r2SCAN+rVV10 gives Cs2Cu2TiSiO6 in P2/c a ΔH_f of -2.16 eV per atom. DFT-HSE06 predicts that Cu2CdSnSe2S2 in No. 5 has a calculated band-gap energy of 0.95 eV. r2SCAN+rVV10 gives the ScGaS3 (001) surface in No. 62 a surface energy σ of 0.37 J m-2. HSE06 with spin-orbit coupling predicts that CuBe2AlTe4 in No. 31 has a calculated band-gap energy of 1.99 eV. DFT-r2SCAN gives the Lu3Bi2O5Cl5 (001) surface in No. 11 an ionisation energy of 7.73 eV. RPBE predicts that the (100) surface of RbPt2Zn3 in Cmcm (remark: relaxed again to a volume 8% larger than its try's) has a ΔE_H (RPBE) of -0.11 eV. DFT-PBEsol gives the (11-22) surface of AcSi2 in P6/mmm a vacuum work function of 3.44 eV. r2SCAN+rVV10 gives the (110) surface of chalcopyrite CuBSe2 in I-42d a semi-local DFT ionization potential (IP) of 4.90 eV and a χ (semilocal DFT) of 3.25 eV. r2SCAN+rVV10 predicts that KCu2SiSe4 in No. 121 has a volume of 22.4 A^3/atom. DFT-HSE06 gives Be4ThN4 in No. 65 a calculated band-gap energy of 2.34 eV. r2SCAN+rVV10 predicts that CuPt-ordered GaSb0.5As0.5 in No. 160 has a volume of 25.5 A^3/atom. a learned potential, on a structure that the potential relaxed and DFT didn't gives Zr3C in No. 139 an equilibrium volume V_0 from ML force field relaxation only (no DFT relaxation) of 18.28 A^3/atom, a ΔE_f with both energy and relaxation from an ML potential instead of DFT of -0.435 eV per atom and a ML-potential decomposition energy (negative if stable, structure relaxed by the potential and not by DFT) of 131 meV/atom. DFT-HSE06 predicts that BaZrP2 in No. 129 has a calculated band-gap energy of 0.00 eV. DFT-HSE06 predicts that ordered GeTe0.5Se0.5 in No. 26 has a calculated band-gap energy of 1.04 eV. DFT-r2SCAN predicts that MnFe4Ga in No. 2 has a density of 7.70 g/cc, an energy above the convex hull of competing phases of 49 meV/atom, a cohesive energy per atom of 4.17 eV per atom and a DOS at the Fermi level of 0.57 per eV per atom. DFT-r2SCAN gives BiAl(AsO3)(BO3) in No. 1 a ΔH_f of -2.10 eV per atom. DFT-r2SCAN predicts that Zr3Ir in I-42m has a bulk modulus of 126 GPa. DFT-r2SCAN gives ScZr11N16 in No. 6 a density of 6.44 g/cc, an energy above the convex hull of competing phases of 122 meV/atom, a cohesive energy per atom of 6.81 eV per atom and a DOS at the Fermi level of 0.23 per eV per atom. DFT-r2SCAN predicts that ordered Cs0.5Rb0.5Sc3Hf4N8 in No. 10 has a bulk modulus of 187 GPa. DFT-r2SCAN predicts that LiBi3O8 in No. 3 has a density of 8.22 g/cc and a cohesive energy per atom of 3.62 eV per atom. derived from HSE06, and from the study of self-trapping (r2SCAN, with the carrier's self-interaction removed), with any spin-orbit correction gives NaMgAlH6 in P-31c a calculated band gap (including any spin-orbit correction) minus the self-trapped hole level depth of 2.70 eV. r2SCAN+U+rVV10 predicts that the Mn13Ge2I24 (1-11) surface in No. 2 has a surface energy σ of 0.21 J m-2. DFT-HSE06 gives OsSiS in No. 31 a calculated band-gap energy of 1.14 eV. DFT-HSE06 predicts that RbTlTi2O5 in No. 8 has a volume of 16.7 A^3/atom.